formula & space group & case & expt. & method & calculated E_g [eV] \\
\hline
Ac4N2Se3 & C2/m & constrained to the Ac4N2S3 lattice & - & PBEsol & 1.16 \\
SrPbO2 & Pmmn & constrained to the SrSnO2 lattice & - & r²SCAN+rVV10 & 1.43 \\
Ag2MgI4 & P-42m & - & - & HSE06 & 3.40 \\
VCuPd2 & I-4m2 & - & - & AM05 & 0.00 \\
SrNiZnAl2 & I4mm & constrained to the SrPtZnAl2 lattice & - & r²SCAN-L & 0.00 \\
GeC & R-3m & +3% biaxial strain in (10-10), no Poisson relaxation & - & GLLB-SC & 0.79 \\
MgHf2In3 & P4/mmm & - & - & HSE06 & 0.00 \\
Sn2Pb2S2TeSe & Pm & +2.4% uniaxial strain along [100] & - & DD-RSH-CAM & 0.91 \\
Sc3As2S & Immm & under an applied pressure of 5 GPa & - & r²SCAN+D3(BJ) & 0.00 \\
Cs2RbTlCl4 & I4/mmm & [001] axis strained uniaxially by +1% & - & HSE06 & 4.98 \\
Ba2Sr2P2O & I4/mmm & -1% (001) biaxial strain & - & HSE06 & 1.23 \\
SnCdS2 & C2 & constrained to the SnHgS2 lattice & - & optB88-vdW & 0.74 \\
MgZn2Se2Te & Cm & - & - & evGW0@r²SCAN & 3.00 \\
MgCd2S3 & P-3m1 & - & - & PBEsol & 0.83 \\
C54 TiGe2 & Fddd & +1% biaxial strain in the (001) plane, other dimensions held & unstrained TiGe2 (Fddd): band gap = 0 eV (metallic, no gap) & r2SCAN & 0.00 \\
ZnPbP2 & I-42d & on the lattice of ZnSnP2 & - & LAK & 0.63 \\
Cs2AgCuTe2 & Amm2 & - & - & r2SCAN & 0.82 \\
Rb2PdTe2 & Immm & - & - & DD-r²SCANH & 1.46 \\
Ti2InC MAX phase & - & +3.6% (10-10) biaxial strain & unstrained Ti2InC (P63/mmc): band gap = 0 eV (a metal, no gap) & rMS-RPBEl & 0.00 \\
Mo3SSe4Te & Cm & -3.6% (100) biaxial strain & - & HSE06+D3(BJ) & 1.31 \\
ScGa4AlN6 & P3m1 & - & - & PBEsol & 2.24 \\
ordered Sn0.5Ge0.5Se2 & C2 & - & - & r²SCANh & 2.46 \\
HfThCl8 & I-4m2 & +1.5% (110) biaxial strain & - & HSE06 & 4.66 \\
LaIrZn & P-6m2 & [1-100] axis strained uniaxially by +1.6% & - & LDA & 0.00 \\
K2SrMgBi2 & P-4m2 & - & - & PBE0 & 1.59 \\
Mg2ZnO3 & Cmc2_1 & - & - & DD-RSH-CAM & 6.09 \\
TiW2NbC2 & Pm & on the lattice of TiTa2NbC2 & - & HISS & 0.00 \\
GeTe & P3m1 & - & GeTe (R3m): optical gap = 0.8 eV (crystalline, approximate absorption edge, probably Burstein-shifted above the true gap) & M06-SX & 0.00 \\
HfTaSe2Te2 & P2/m & - & - & HSE06+D3(BJ) & 0.00 \\
Ag2MgGeSeTe3 & Cm & - & - & HSE06 & 0.81 \\
Mg3CdZn4Se8 & P3m1 & constrained to the Mg3CdZn4S8 lattice & - & HSE06 & 2.52 \\
TaTiMoRh & P4mm & - & - & vdW-DF3-opt2 & 0.00 \\